Calculated properties

[LAK on r2SCAN geometries] 4H-SiC (P63mc) with O on 2.78% of the Si sites (1.3×10²¹ cm⁻³), periodic array of neutral dopants, site beside 4 C (hexagonal), at the undoped r2SCAN lattice, site symmetry m, no spin-orbit coupling (remark: not checked against measurements; another form is close in energy, and other methods may prefer it; one dopant per cell can't show mixed charge states): free-carrier-to-dopant ratio n_free/N_dop (carriers in host bands) = 0.00
[r2SCAN meta-GGA] Al-doped GaN (P63mc, 2.78% of Ga sites substituted, 1.2×10²¹ cm⁻³), regularly spaced neutral dopants, constrained to the pristine r2SCAN cell, no SO coupling (remark: not checked against measurements): free-carrier-to-dopant ratio n_free/N_dop (carriers in host bands) = 0.00
[HSE06 on r2SCAN geometries] GaN (P63mc) with Ca on 2.78% of the Ga sites (1.2×10²¹ cm⁻³), periodic array of neutral dopants, at the undoped r2SCAN lattice, no spin-orbit coupling (remark: not checked against measurements; one dopant per cell can't show mixed charge states): free-carrier-to-dopant ratio n_free/N_dop (carriers in host bands) = 0.00
[LAK on r2SCAN+rVV10 geometries] hexagonal 2H-MoTe2 (P63/mmc) with Mo sites 4.17% occupied by Zr (5.4×10²⁰ dopants/cm³), bulk, supercell with neutral dopants, fixed undoped r2SCAN+rVV10 lattice, Wyckoff site symmetry mm2, spin-orbit coupling omitted (remark: not checked against measurements; another form is close in energy, and other methods may prefer it; one dopant per cell can't show mixed charge states): free-carrier-to-dopant ratio n_free/N_dop (carriers in host bands) = 0.00
[r2SCAN on r2SCAN+rVV10 geometries] 2H-WSe2 (P63/mmc) with Mo on 4.17% of the W sites (6.7×10²⁰ cm⁻³), bulk layered crystal, periodic array of neutral dopants, at the undoped r2SCAN+rVV10 lattice, no spin-orbit coupling (remark: not checked against measurements): free-carrier-to-dopant ratio n_free/N_dop (carriers in host bands) = 0.00
[TASK on r2SCAN+rVV10 geometries] hexagonal 2H-WSe2 (P63/mmc) with Se sites 2.08% occupied by Ge (6.7×10²⁰ dopants/cm³), neutral dopants periodically arranged in the layered bulk, cell fixed to the undoped r2SCAN+rVV10 one, spin-orbit interaction omitted (remark: not checked against measurements; one dopant per cell can't show mixed charge states): free-carrier-to-dopant ratio n_free/N_dop (carriers in host bands) = 0.00
[r2SCAN on r2SCAN+rVV10 geometries] hexagonal 2H-MoTe2 (P63/mmc) with Te sites 1% occupied by Br (2.6×10²⁰ dopants/cm³), bulk layered crystal, periodic neutral dopants, undoped r2SCAN+rVV10 lattice, site symmetry m, no SOC (remark: not checked against measurements; another form is close in energy, and other methods may prefer it; one dopant per cell can't show mixed charge states): free-carrier-to-dopant ratio n_free/N_dop (carriers in host bands) = 0.00
[LAK on r2SCAN geometries] GaAs (space group F-43m) doped with Tl to 1.4×10²¹ cm⁻³ (6.25% substitution of Ga), regularly spaced neutral dopants, constrained to the pristine r2SCAN cell, no SO coupling (remark: not checked against measurements): free-carrier-to-dopant ratio n_free/N_dop (carriers in host bands) = 0.00
[LAK on r2SCAN+rVV10 geometries] 2H-MoTe2:F (P63/mmc, 6.25% Te-site substitution, [F] = 1.6×10²¹ cm⁻³), layered bulk, q = 0 dopants in a periodic supercell, cell fixed at the host r2SCAN+rVV10 lattice, dopant site 3m, spin-orbit coupling not included (remark: not checked against measurements; another form is close in energy, and other methods may prefer it; one dopant per cell can't show mixed charge states): free-carrier-to-dopant ratio n_free/N_dop (carriers in host bands) = 0.00
[r2SCAN meta-GGA] In-doped α-Ga2O3 (R-3c) with 3.12% of the Ga sites substituted (1.3×10²¹ cm⁻³), regularly spaced neutral dopants, constrained to the pristine r2SCAN cell, no SO coupling (remark: not checked against measurements): free-carrier-to-dopant ratio n_free/N_dop (carriers in host bands) = 0.00
[TASK on r2SCAN geometries] GaN (space group P6_3mc) doped with 6.1×10²⁰ cm⁻³ of P replacing 1.39% of the N atoms, regularly spaced neutral dopants, constrained to the pristine r2SCAN cell, no SO coupling (remark: not checked against measurements): free-carrier-to-dopant ratio n_free/N_dop (carriers in host bands) = 0.00
[r2SCAN meta-GGA] AlN (P63mc) with Te on 2.78% of the N sites (1.3×10²¹ cm⁻³), periodic array of neutral dopants, at the undoped r2SCAN lattice, site symmetry m, no spin-orbit coupling (remark: not checked against measurements; one dopant per cell can't show mixed charge states): free-carrier-to-dopant ratio n_free/N_dop (carriers in host bands) = 0.00
[LAK on r2SCAN geometries] In-site-doped InAs (F-43m) with 2.8×10²⁰ Al atoms per cm³ (1.56% of that sublattice), ordered doping with neutral centers, lattice parameters constrained to undoped r2SCAN+rVV10 values, excluding spin-orbit coupling (remark: not checked against measurements): free-carrier-to-dopant ratio n_free/N_dop (carriers in host bands) = 0.00
[LAK on r2SCAN+rVV10 geometries] HfS2 (P-3m1) with 2.08% of the Hf sites occupied by Re (3.1×10²⁰ cm⁻³), neutral dopants periodically arranged in the layered bulk, cell fixed to the undoped r2SCAN+rVV10 one, spin-orbit interaction omitted (remark: not checked against measurements; one dopant per cell can't show mixed charge states): free-carrier-to-dopant ratio n_free/N_dop (carriers in host bands) = 0.00
[r2SCAN meta-GGA] β-Ga2O3 (C2/m) containing Tl_Ga defects at 6.3×10²⁰ cm⁻³ (1.67% of all Ga sites), ordered neutral dopants, site CN = 6 (O neighbors), undoped-host lattice (r2SCAN), site sym. m, w/o SOC (remark: not checked against measurements; another form is close in energy, and other methods may prefer it): free-carrier-to-dopant ratio n_free/N_dop (carriers in host bands) = 0.00
[LAK on r2SCAN geometries] rutile GeO2 (P42/mnm) with Si on 4.17% of the Ge sites (1.5×10²¹ cm⁻³), periodic array of neutral dopants, at the undoped r2SCAN lattice, no spin-orbit coupling (remark: not checked against measurements): free-carrier-to-dopant ratio n_free/N_dop (carriers in host bands) = 0.00